Calculations on GaBiTeO6 (space group P-31c) with r²SCAN yield a density-of-states mass of conduction electrons of 0.49 m₀, a Nc at 300 K of 8.6e+18 per cm³, an energy of the next conduction band above the lowest one of 0.99 eV, an effective hole mass of 0.67 m₀, a hole density-of-states effective mass of 1.0 m₀ and a Nv at 300 K of 2.7e+19 per cm³.
With r2SCAN+U, we obtain for Na2UO2(BO3) (space group Cmcm) a density-of-states mass of conduction electrons of 11 m₀, a Nc at 300 K of 9.3e+20 per cm³, an energy offset of the next same-spin conduction band of 0.17 eV, a hole density-of-states effective mass of 43 m₀, a Nv at 300 K of 7e+21 per cm³ and an energy offset ΔE to the next same-spin valence band of 1.42 eV.
With r²SCAN, we obtain for OsScRa2O6 (space group Fm-3m) a density-of-states mass of conduction electrons of 1.3 m₀, a Nc at 300 K of 3.6e+19 per cm³, an energy offset of the next same-spin conduction band of 0.64 eV, an effective hole mass of 2.4 m₀, a hole density-of-states effective mass of 3.5 m₀ and a Nv at 300 K of 1.7e+20 per cm³.
Calculations on KLiMgO2 (space group C2/m) with r²SCAN yield a density-of-states mass of conduction electrons of 0.46 m₀, a Nc at 300 K of 7.9e+18 per cm³, an energy of the next conduction band above the lowest one of 2.11 eV, an effective hole mass of 4.5 m₀, a hole density-of-states effective mass of 8.9 m₀ and a Nv at 300 K of 6.7e+20 per cm³.